r2SCAN+D3(BJ)-ATM predicts that a neutral H interstitial in In5As2Sb3 (Cm) (30-atom cell, from the pure elements) (remark: doubtful) has an energy of formation of 1.4 eV. r2SCAN gives a V_O[0] center in LaOH (F-43m, cubic) (24-atom simulation cell, with respect to the elemental phases) an energy of formation of 6.7 eV.